{"compound": "Y₅Sb₄P", "space_group": "I4/mmm, #139", "method": "r2SCAN+rVV10", "computed bandgap [eV]": 0.00}
{"compound": "Y2BiSbO8", "space_group": "Cmmm", "method": "HSE06", "computed bandgap [eV]": 1.94}
{"compound": "ZrS2", "space_group": "C2/m", "method": "r2SCAN", "computed bandgap [eV]": 1.31, "expt.": "ZrS2 (P-3m1): band gap = 1.7 eV"}
{"compound": "CoRh2Ir", "space_group": "I4/mmm", "method": "HSE06", "computed bandgap [eV]": 0.00}
{"compound": "BaAgGaF6", "space_group": "P312", "method": "HSE06", "computed bandgap [eV]": 4.79}
{"compound": "Y₃CuSi₂", "space_group": "Pnma, #62", "method": "r2SCAN", "computed bandgap [eV]": 0.00}
{"compound": "SrCa₃O₄", "space_group": "Pm3̄m, #221", "method": "HSE06", "computed bandgap [eV]": 5.02}
{"compound": "Cs2RbMgH5", "space_group": "Immm", "method": "HSE06", "computed bandgap [eV]": 3.09}